DFT results

MgZnO2 (space group Pmc21), Rh on Zn's site, an ordered alloy by r²SCAN → nearest-neighbour Rh–O distance, charge state 0 2.13 Å, magnitude of the Rh displacement from its lattice site for defect charge 0 0.06 Å